DFT results

Compound, Case, Functional, Remark, NQCC C_Q for ¹⁷O [MHz]
amorphous InGaZnO4 quenched at 270 K/ps, "O atom (bonded to 2 Ga and 2 Zn; 3.88 Å from the defect) at an O vacancy (charge +2; the missing O was bonded to 2 In and 2 Zn; nearest metals In at 2.4 Å, Zn at 2.4 Å, In at 2.4 Å, Zn at 2.5 Å and Zn at 3.2 Å)", HSE06 on r2SCAN geometries, such values missed their lab check; a learned potential made the glass, 2.80